First-principles data

1. amorphous In2O3, O atom (bonded to 4 In at 2.15 to 2.42 Å), defect-free, quenched sample 6: HSE06 on r2SCAN geometries (remark: such values missed their lab check; a learned potential made the glass) NQCC C_Q for ¹⁷O 4.44 MHz
2. amorphous Ga-Zn-O with Ga:Zn = 5:1, O atom (bonded to 3 Ga; 3.05 Å from the defect) at interstitial H (charge +1; as a hydroxyl; nearest metals Ga at 2.3 Å, Ga at 2.3 Å, Ga at 2.5 Å, Ga at 3.3 Å and Ga at 3.3 Å): LAK on r2SCAN geometries (remark: such values missed their lab check; a learned potential made the glass) NQCC C_Q for ¹⁷O 4.40 MHz
3. diffusion of the interstitial C along the coincidence interface of tetragonal WSi2(110) with Si-terminated 3C-SiC(111), domain-matched at 4:9 surface unit cells, 0.2° twist, SiC carrying strains of -1.7% and -2.5%: r2SCAN (remark: this method missed its lab check; an idealized interface) energy barrier to migration along [1̄11] 2.31 eV, migration barrier in the plane, perpendicular to [1̄11] 2.31 eV, minimum migration barrier over directions, relative to the bulk value 1.42 eV, migration barrier in the easiest direction minus the bulk's, plus the segregation energy -3.20 eV
4. individual V atom on the (110) surface of Mo: r2SCAN+rVV10 (remark: functionals disagree on its spin) shortest adatom–Mo bond length at the saddle point of the hop with the lowest activation energy 2.42 Å, transition-state height above the clean surface's topmost atom, for the lowest-barrier hop 1.93 Å, q_Bader(TS), lowest-barrier hop 0.42 e, unsigned Hirshfeld spin moment of the adatom in the transition state for the easiest hop 2.42 μ_B
5. titanium nitride [Fm3̄m, no. 225], cadmium-on-nitrogen substitution, chemical potentials bounded by the elemental phases or spontaneous vacancy formation, competing compounds not considered: optB86b-vdW on r2SCAN geometries (remark: not checked against measurements) Cd impurity formation energy in the Ti-rich limit, referenced to bulk Cd 7.11 eV, Cd impurity formation energy in the N-rich limit, referenced to bulk Cd 9.63 eV
6. hydroxylated α-Al2O3(0001), with 5.1 terminal OH and 5.1 bridging OH per nm², C atom (in C9H17N2Zr; bonded to H, 2 C and Zr; one of 5 alike) of the adsorbed product of the step O-H* + ZrCp(NMe2)3 → O-Zr(C5H5)(NMe2)2* + HNMe2, coverage 0.73 per nm²: r2SCAN ΔSCF on r2SCAN+rVV10 geometries (remark: its lab check passed, but had no case like this; the product may have lower forms) EB(C 1s) (adsorbate-free surface E_vac = 0, calibrated to one experimental line) 290.60 eV
7. MgZnO₂ in space group Pmc2₁ doped to 1.3×10²¹ cm⁻³ with Ce on the Zn sublattice (6.25% of sites), ordered alloy supercell, periodic charge-neutral doping, pristine r2SCAN lattice constants, SOC not included: LAK on r2SCAN geometries (remark: not checked against measurements) height of the Fermi level above the conduction band bottom for rigid-band doping of the pure crystal to the same free-electron density 1.084 eV, rigid-band density of states at the Fermi level of the undoped host at the same electron concentration 2.3e+21 per eV per cm³
8. amorphous oxide with a metal composition of In:Ga:Zn = 2:3:1, O atom (bonded to 2 In and 1 Ga; 2.77 Å from the defect) at an O vacancy (charge 0; the missing O was bonded to 1 In, 1 Ga and 2 Zn; nearest metals Ga at 1.3 Å, Zn at 1.8 Å, Zn at 1.9 Å, In at 2.4 Å and In at 3.3 Å): HSE06 on r2SCAN geometries (remark: such values missed their lab check; a learned potential made the glass) NQCC C_Q for ¹⁷O 5.76 MHz
9. bare MgO(100), ordered monolayer of the sulfonic acid C10H5F17O3S (R-SO3H → RSO3* + H*, R = 1H,1H,2H,2H-perfluorodecyl, H* on a surface anion), 3.79 molecules per nm², 2 per cell: BEEF-vdW on rev-vdW-DF2 geometries (remark: not checked against measurements) monolayer formation energy per molecule from the uncoated substrate and the vapor (negative values favorable) -2.76 eV
10. gaseous SeH(OSiMe3), name: hydrido(trimethylsiloxo)selenium: binary-encounter-Bethe (BEB) theory on Hartree-Fock orbitals with an ωB97M-V threshold (remark: not checked against measurements) Maxwellian electron-impact ionization rate coefficient at Te = 2 eV 4.6e-16 m³/s, Maxwellian electron-impact ionization rate coefficient at Te = 3 eV 3.5e-15 m³/s, Maxwellian electron-impact ionization rate coefficient at Te = 5 eV 2.2e-14 m³/s, Maxwellian electron-impact ionization rate coefficient at Te = 10 eV 1.2e-13 m³/s
11. clean W(110), band of the antisymmetric deformation of CH3 bonded to Si and W (mixed with the umbrella of CH3 bonded to N; the higher in wavenumber of 2 such; 2 modes per cell) at the reacting site after the step SiMe3(NMe2) → SiMe3* + NMe2*, lateral cell size 1.1 nm²: r2SCAN+rVV10 (remark: such values missed their lab check in r2SCAN+rVV10; the product may have lower forms) minimum harmonic wavenumber among the band's modes 1451 cm^-1, ω_harm (highest mode of the band) 1458 cm^-1
12. amorphous phase of Ru₇₂W₁₈N₁₀, melt-and-quench method: r2SCAN on PBEsol geometries (remark: a learned potential made the glass) DOS at the Fermi level 0.80 states/(eV atom)
13. zinc blende indium phosphide [F4̄3m, no. 216], tantalum-on-indium substitution, total magnetic moment 1 μB for q = +1 and 2 μB for q = 0: HSE06 + one-dimensional multiphonon theory (remark: other routes probably dominate; depends on where the coupling is taken; such values missed their lab check badly, and real capture can be far faster) σn(T = 300 K) for direct multiphonon capture of an electron at a defect of charge +1 2.4e-20 cm², σn(T = 150 K) for direct multiphonon capture of an electron at a defect of charge +1 7e-21 cm², σn(T = 450 K) for direct multiphonon capture of an electron at a defect of charge +1 5.6e-20 cm², Cn (300 K, direct multiphonon capture, defect charge q = +1 before capture) 1e-12 cm³/s, apparent activation energy for thermally activated electron capture, from σn(T) near 300 K, capture at charge +1 0.05 eV
14. AlN(10-10), with one NH2 on each top Al and one H on each top N, band of the rock of NH2 bonded to Al (6 modes per cell) at the reacting site before the step N-H* + HfCl4 → N-HfCl3* + HCl, 0.9 nm² cell: PBEsol intensity-weighted average harmonic wavenumber 730 cm^-1
15. O₂ adsorbate on NiAl(100), Al-terminated: detailed balance with unit sticking on r2SCAN+rVV10//rev-vdW-DF2 (remark: the same calculation in rev-vdW-DF2 missed its lab check on binding energies; some starts fell apart, so it may be short-lived) log10 of the thermal desorption rate constant k_des in s⁻¹ at 200 °C -25.2, log10 of the thermal desorption rate constant k_des in s⁻¹ at 300 °C -18.1, log10 of the thermal desorption rate constant k_des in s⁻¹ at 400 °C -13.1
16. interstitial Cl in amorphous Ga-Zn oxide (Ga:Zn = 1:2), at a site where it rests at charge -1 as a chloride ion, with Cl bonded to Zn at 2.29 Å, Zn at 2.59 Å, Zn at 2.78 Å, Zn at 2.79 Å, Fermi level at the conduction band minimum, against ½Cl2: HSE06 (relaxed in HSE06) (remark: a learned potential made the glass; not checked against measurements; one site in one model; includes a lasting rearrangement of the glass) defect formation energy, q = -1 -1.31 eV